Relaxed structures from a DFT study of B on Si's site next to interstitial H in HfSiO4 (I41/amd)

They can include metastable forms, forms that only their symmetry keeps from distorting, and reference structures, such as a clean host or a free molecule. Many lattices were held, and may come from another functional. Learned potentials proposed many of the starting structures, and made any amorphous part.

A supercell with the defect (1 B, 1 H, 30 Hf, 120 O and 29 Si atoms, charge -1, net moment 1 μB), relaxed in HSE06:
181
Lattice="9.8718 3.2906 8.9562 3.2906 -9.8718 -8.9562 -3.2906 9.8718 -8.9562" pbc="T T T"
O -0.006 0.439 -16.747
Si 0.003 1.653 -15.67
O 1.227 -1.644 -15.302
O 1.22 1.661 -14.592
Hf 3.308 1.632 -14.18
O 3.288 -0.423 -13.779
O -0.007 3.737 -13.096
Si 3.294 -1.644 -12.715
Hf 0.011 1.668 -12.687
O 2.073 -4.935 -12.28
O 4.529 1.648 -12.274
O 2.09 1.654 -12.279
O 2.084 -1.644 -11.619
O 4.505 -1.645 -11.622
Si 3.289 -4.938 -11.201
Si 3.31 1.651 -11.203
Hf -0.028 5.017 -11.176
O 6.593 0.425 -10.773
O 0.005 0.45 -10.793
O -0.001 2.889 -10.785
O 6.594 2.859 -10.777
O 3.289 -6.146 -10.116
O 3.296 -3.72 -10.125
O 3.297 0.435 -10.123
O 3.293 2.863 -10.118
Hf 3.278 -8.233 -9.702
Hf 3.294 -1.644 -9.72
Si 6.593 1.642 -9.697
Si 0.001 1.668 -9.712
Hf 3.288 4.939 -9.698
O 5.367 -1.654 -9.299
O 1.218 -1.639 -9.302
O -1.231 4.92 -9.29
O 5.364 4.93 -9.291
O 1.202 4.985 -9.293
O -1.22 8.244 -8.725
O 5.372 -4.95 -8.621
O 5.367 1.648 -8.627
O 7.784 1.645 -8.595
O 1.215 1.653 -8.63
Hf 3.301 -4.934 -8.215
Si 6.575 -1.658 -8.209
Hf 3.294 1.641 -8.218
Si -0.016 4.938 -8.216
Si 6.577 4.938 -8.207
O 3.284 -7.004 -7.792
O 3.312 -2.859 -7.816
O 3.311 -0.432 -7.817
O 3.279 3.717 -7.801
O 3.33 6.138 -7.789
O 6.579 -2.87 -7.128
O 6.579 -0.44 -7.133
O 0.007 3.718 -7.142
O 6.582 3.724 -7.126
O -0.037 6.136 -7.127
O 6.58 6.15 -7.124
Hf 0.012 8.22 -6.831
Hf 6.583 -4.948 -6.717
Si 3.307 -1.645 -6.732
Hf 0.001 1.645 -6.722
Hf 6.591 1.641 -6.72
Si 3.296 4.925 -6.713
O 2.084 -4.918 -6.303
O 4.508 -4.93 -6.303
O 2.081 1.632 -6.312
O 4.508 1.647 -6.313
O 8.667 1.65 -6.301
O 4.514 8.217 -6.29
O 2.083 8.25 -6.287
O 2.081 -1.643 -5.683
O 4.517 -1.646 -5.646
O 8.651 -1.645 -5.632
O 2.076 4.935 -5.641
O 4.506 4.914 -5.628
O 8.662 4.942 -5.63
Si 3.296 -4.925 -5.218
Hf 6.573 -1.65 -5.219
Si 3.295 1.643 -5.23
Si 9.897 1.653 -5.242
Hf -0.003 4.947 -5.232
Hf 6.585 4.93 -5.22
Si 3.292 8.225 -5.211
O 6.574 -6.148 -4.81
O 6.579 -3.722 -4.808
O -0.017 0.449 -4.832
O 6.582 0.426 -4.817
O -0.003 2.868 -4.823
O 6.576 2.852 -4.81
O 0 7.009 -4.828
O 6.592 7.002 -4.811
O 3.309 0.426 -4.152
O 9.891 0.439 -4.156
O 9.896 2.866 -4.155
O 3.305 -3.711 -4.133
O 9.856 -3.721 -4.147
O 3.281 2.849 -4.146
O 3.288 7.002 -4.141
O 3.313 9.436 -4.128
Si 6.57 -4.935 -3.727
Hf 3.277 -1.636 -3.715
Hf 9.868 -1.642 -3.736
Si 6.575 1.636 -3.731
Si -0.016 1.654 -3.741
Hf 3.288 4.912 -3.725
Si 6.569 8.222 -3.737
O 1.191 -1.662 -3.477
O 5.356 -1.64 -3.295
O 7.789 -1.643 -3.315
O 1.21 4.932 -3.327
O 5.37 4.927 -3.319
O 7.799 4.93 -3.319
O 1.192 1.644 -2.656
O 7.797 1.645 -2.659
O 5.356 8.195 -2.658
O 7.779 8.245 -2.654
O 5.356 -4.912 -2.643
O 7.787 -4.939 -2.648
O 5.362 1.612 -2.648
Hf 9.879 1.658 -2.253
Hf 9.869 -4.937 -2.239
Si 6.578 -1.643 -2.225
Hf 3.262 1.561 -2.225
Si 6.584 4.93 -2.239
Hf 3.289 8.214 -2.238
O 9.873 -2.854 -1.834
O 3.098 -2.773 -1.79
O 3.032 -0.486 -1.84
O 9.879 -0.425 -1.834
O 3.285 3.692 -1.83
O 3.287 6.127 -1.829
B 2.408 -1.621 -1.167
O 6.581 3.713 -1.161
O 6.58 6.142 -1.158
O 6.588 -2.861 -1.15
O 6.604 -0.433 -1.144
O 6.481 10.273 -1.149
Si 9.891 -1.641 -0.753
Si 3.291 4.907 -0.753
Hf 6.579 1.635 -0.746
Hf 6.564 8.233 -0.745
H 4.289 -2.159 -0.402
O 11.075 -4.916 -0.335
O 4.497 1.609 -0.346
O 2.062 1.654 -0.329
O 8.663 1.652 -0.35
O 4.494 8.2 -0.335
O 8.688 -1.652 0.337
O 11.104 -1.641 0.327
O 4.505 4.921 0.331
O 8.658 4.942 0.327
O 4.607 -1.758 0.421
Si 3.286 1.631 0.737
Si 9.874 1.649 0.736
Hf 6.581 4.935 0.742
Hf 6.595 11.52 0.73
Hf 6.628 -1.647 0.782
O 6.603 0.436 1.166
O 6.58 2.858 1.157
O 6.567 7.006 1.162
O 6.574 9.436 1.164
O 3.295 0.426 1.819
O 9.868 0.429 1.809
O 3.302 2.849 1.819
O 9.866 2.866 1.81
Hf 9.885 -1.643 2.241
Si 6.584 1.649 2.247
Si 6.573 8.223 2.24
O 7.79 4.94 2.646
O 5.364 4.927 2.652
O 5.374 1.644 3.324
O 7.795 1.652 3.332
O 7.786 8.213 3.321
Hf 9.873 1.646 3.729
Si 6.579 4.934 3.732
O 9.853 -0.45 4.122
O 6.589 3.723 4.818
Hf 6.647 1.643 5.249
O 8.717 1.646 5.666
O 8.64 4.964 6.293
Si 10.015 1.644 6.752
O 9.77 2.891 7.803
